First-principles data

| compound | space group | system | functional | remark | E_surf [J m-2] |
|---|---|---|---|---|---|
| iridium bismuth oxide Ir2BiO6 | No. 162 | (11-20) slab, film thickness 5.3 Å | PBEsol | not the ground state; doubtful | 1.22 |
| alpha-HGaO2(0 1 0) slab | - | film thickness 7.4 Å | r2SCAN | - | 1.46 |
| Zr-Cu-Sn compound ZrCuSn | No. 187 | (11-20) slab, film thickness 8.8 Å | HSE06 | doubtful: it includes the strain energy of another functional's geometry | 1.53 |
| K3F2Br(0 1 0) slab | No. 71 | film thickness 13.1 Å | r2SCAN | - | 0.23 |
| K2NiF4-type dicalcium silicate(0 0 1) slab | No. 139 | film thickness 11.6 Å | HISS | doubtful: it includes the strain energy of another functional's geometry | 0.85 |
| Hf-Co-Sn compound Hf2CoSn | No. 11 | (0 1 0) slab, film thickness 3.6 Å | HSE06 | doubtful: it includes the strain energy of another functional's geometry | 1.70 |
| gold antimonide Au2Sb | No. 194 | (0001) slab, film thickness 17.1 Å | rVV10 | doubtful: it includes the strain energy of another functional's geometry | 1.22 |
| Mg-V-Rh compound Mg3VRh4 | No. 123 | (1 1 0) slab, film thickness 4.3 Å | PET-OMat-S (machine-learned potential) | - | 1.53 |
| PtB | I4/mmm | (100) surface, 3.8 Å film | HISS+SOC | doubtful: it includes the strain energy of another functional's geometry | 2.15 |
| Nb3Mo2Ru | Cmmm | (010) surface, 20.2 Å film | PBEsol | - | 2.76 |
| Pu-Pt compound Pu2Pt | No. 62 | (0 1 0) slab, film thickness 8.2 Å | LDA | - | 1.34 |
| ScTeSe(0 1 0) slab | No. 63 | film thickness 7.2 Å | SOGGA | doubtful: it includes the strain energy of another functional's geometry | 0.72 |